Computed values

Calculations on S replacing O (site 2 of 3) in monoclinic Bi₂Ge₂O₇ (No. 12) (1 out of 21) with r²SCAN yield a lattice constant a of 7.272 Å, a b lattice parameter of 9.069 Å, a cell parameter along the c axis of 5.023 Å, a mean nearest-neighbor distance dNN of the dopant site of 2.148 Å and a ΔV_atom/V_atom of 1.192 %.
With r²SCAN, we obtain for Pb replacing Ge in tetragonal germanium(IV) selenide (No. 122) (1 out of 10) a lattice constant a of 5.969 Å, a cell parameter along the c axis of 9.711 Å, an average distance from the dopant site to its 4 nearest neighbors of 2.649 Å and a ΔV_atom/V_atom of 2.241 %.
With r²SCAN, we obtain for trigonal HfTiInN (No. 164) a lattice constant a of 3.163 Å, a cell parameter along the c axis of 14.39 Å, a mass per unit volume of 9.462 g/cc, an average nearest-neighbor distance of 2.374 Å and a minimum interatomic distance of 2.112 Å.
With r²SCAN, we obtain for Zr substituting for Hf (site 2 of 2) in BaHf3N4 (P63/mmc) (1 in 18) a lattice constant a of 3.276 Å, a cell parameter along the c axis of 23.22 Å, an average distance from the dopant site to its 6 nearest neighbors of 2.288 Å and a ΔV_atom/V_atom of 0.175 %.